Computed values

CrO2Cl2 + Si2H6 → CrO2(SiH3)Cl + SiH3Cl (silylation, gas phase) / r²SCAN-D4//ωB97X-D3(BJ) (remark: not checked against measurements; a species has a lower, rearranged form) / 298 K reaction enthalpy: -14.9 kJ/mol
gas-phase reaction Ir(hfac)(chd) + NH3 → Ir(NH2)(chd) + Hhfac, chd: 1,3-cyclohexadiene, hfac: hexafluoroacetylacetonato / r²SCAN-D4//PBE0-D3(BJ) (remark: not checked against measurements) / ΔH_298K for the reaction: 122.6 kJ/mol
the gas-phase reaction MoCl5 + Si(NH2)(OSiH3)3 → Mo(NH2)Cl4 + SiCl(OSiH3)3, second reactant: a molecular model of an amino group on oxide; surface modeled: silicon oxynitride / ωB97M-V//ωB97X-D3(BJ) (remark: not checked against measurements) / 298 K reaction enthalpy: -56.6 kJ/mol / ΔG_rxn (100 °C, 1 bar): -56.1 kJ/mol / ΔG_rxn (200 °C, 1 bar): -55.5 kJ/mol / ΔG_rxn (300 °C, 1 bar): -54.8 kJ/mol / ΔG_rxn (400 °C, 1 bar): -54.0 kJ/mol
gas-phase reaction GaMe2(StBu) → GaMe2(SH) + Me2C=CH2 / ωB97M-V//PBE0-D3(BJ) (remark: not checked against measurements) / ΔH_298K for the reaction: 65.2 kJ/mol / ΔrG (298 K, 1 bar): 9 kJ/mol / ΔrG (500 K, 1 bar): -31 kJ/mol / ΔrG (700 K, 1 bar): -70 kJ/mol